The F-In pair (FO–InHf) in baddeleyite-type HfO2 (net charge -2, at the O lattice position having 3 Hf atoms 2.04 to 2.14 Å away) was studied in r2SCAN meta-GGA (remark: such values missed their lab check), where its initial-state O 1s core-level binding energy shift relative to the pristine crystal for an atom 3.0 Å from the defect center equals -0.28 eV, its initial-state O 1s core-level binding energy shift relative to the pristine crystal for an atom 3.2 Å from the defect center equals -0.69 eV, its initial-state O 1s core-level binding energy shift relative to the pristine crystal for an atom 3.6 Å from the defect center equals -0.36 eV, its initial-state O 1s core-level binding energy shift relative to the pristine crystal for an atom 3.7 Å from the defect center equals -0.42 eV, its initial-state O 1s core-level binding energy shift relative to the pristine crystal for an atom 4.0 Å from the defect center equals -1.05 eV and its initial-state O 1s ΔBE referenced to the defect-free host (1 atom, distance to defect center 4.1 Å, algebraic minimum over 2 nonequivalent sites at that distance) equals -0.85 eV.

F in an interstitial position (F(i)) in MoP [P-6m2] (P_F2 = 1 bar, solid solution only, compounds not considered) was studied in r²SCAN+rVV10 on rescaled r²SCAN geometries (remark: not checked against measurements), where its log10 of the fluorine solubility (atoms per host atom) at 100 °C equals -12.5, its log10 of the fluorine solubility (atoms per host atom) at 400 °C equals -9.1 and its log10 of the fluorine solubility (atoms per host atom) at 800 °C equals -7.5.

polar orthorhombic (Pca21) HfO2 with Ba on 3.12% of the cation sites and Ta on 6.25% of the cation sites (stress-free, one quasi-random Hf29Ta2BaO64 cell, uniform polarization reversal with the polar and spacer layers swapping roles) was studied in r²SCAN+rVV10 (remark: not checked against measurements), where its ferroelectric switching barrier equals 71.7 meV per formula unit, its total energy change on polarization reversal with the dopant configuration frozen equals -0.2 meV per formula unit and its Ps along c (ΔP/2) equals 53.8 μC/cm².

The etch step (*O)Si(OH)3 + H2O(g) → *OH + Si(OH)4(g) (H2O breaking the last Si-O back bond; once the site has reacted with 2 H2O) on amorphous Si2N2O with 1.7 NH2, 3.4 OH and 3.4 NH per nm² (at the Si that starts bonded to O at 1.62, O at 1.62, O at 1.63 and O at 1.63 Å, whose 1.62 Å bond breaks, 1.18 nm² cell) was studied in HSE06-D3(BJ)//r²SCAN+rVV10 (remark: not checked against measurements; one patch of a glass that a learned potential made; one site of one small amorphous model; the surface is metastable, as it has a lower form), where its reactant adsorption energy (negative if bound) equals -0.54 eV.

SiMe3Cl adsorbed on bare amorphous Al2O3 (coverage 0.90 per nm², reacted: split into SiC3H9 (on O) and Cl (on Al), 1 Si-Cl bond opened) was studied in rev-vdW-DF2//r²SCAN+rVV10 (remark: not checked against measurements; one small patch, and a learned potential made the glass; other products may be lower), where its reactive adsorption energy from the gas (negative if exothermic) equals -2.18 eV.

Within HSE06-D3(BJ)//r²SCAN+rVV10, the reaction Sn-O-H* + SiH3(NiPr2) → Sn-O-SiH3* + HNiPr2 (next cycle's ligand exchange; following O-H* + SnCl4 → O-SnCl3* + HCl and then O-SnCl3* + H2O → O-SnCl2(OH)* + HCl and then O-SnCl2(OH)* + H2O → O-SnCl(OH)2* + HCl and then O-SnCl(OH)2* + H2O → O-Sn(OH)3* + HCl; the grafted Sn is bonded to one O and one OH of the surface) on α-cristobalite SiO2(101) with 4.9 single silanols per nm² (1.63 nm² cell) (remark: the starting surface has a lower form) is found to have a theoretical thin-slab band gap including surface states before the reaction of 6.18 eV, an energy of the slab's highest occupied state with respect to vacuum prior to reaction of -8.82 eV and a pre-reaction slab LUMO (vs. vacuum) of -2.64 eV.

An ordered monolayer of the carboxylic acid C7H6O2 (R-COOH → RCOO* + H*, R = phenyl, H* on a surface anion) on bare wurtzite ZnO(10-10) (2.39 molecules per nm², 2 per cell) was studied in rev-vdW-DF2, where its mean molecule–substrate bond count equals 2 per molecule and its avg. bond length, adsorbate O to substrate Zn equals 2.01 Å.

Within LAK on r²SCAN geometries, an H atom (of a hydroxyl; nearest O at 1.019 and 1.57 Å; its O has Ga at 1.96 Å (which has 5 O), Ga at 1.98 Å (3 O), In at 2.42 Å (5 O)) at interstitial H (charge -1; as a hydroxyl; nearest metals Ga at 2.3 Å, In at 2.5 Å, Ga at 2.5 Å, In at 2.6 Å and In at 2.9 Å) in amorphous In-Ga-Zn oxide (In:Ga:Zn = 3:2:1) (remark: such values missed their lab check, which had only other elements; a learned potential made the glass; metals trap two of the electrons, and in HSE06 such forms are almost never as stable as charge +1; includes a lasting rearrangement of the glass) is found to have a nuclear quadrupole coupling constant C_Q of ²H of 0.143 MHz and an asymmetry ηQ of the quadrupole coupling tensor of 0.11.